Neutral V$_\text{Pd}$ (6-fold site) in AuPd$_8$Sr$_3$ in C2/m (36-atom supercell, elemental reference states) was studied in GAM (remark: doubtful: it includes the strain energy of another functional's geometry), where its formation energy equals 0.5 eV.

Within r²SCAN+rVV10, a 2D sheet of WO$_2$Cl$_2$ (tungsten dioxydichloride) in Cc (2-layer) is found to have an electron affinity of 5.8 eV.

A neutral Pd vacancy in Mg4IrPdGe2 in P-6m2 (32-atom cell, from the pure elements) was studied in PBEsol, where its formation energy equals 2.7 eV.

A neutral S vacancy (site 5 of 8) in Hf2ZrNbS8 in Pm (24-atom cell, from the pure elements) was studied in r²SCAN+D3(BJ), where its formation energy equals 4.0 eV.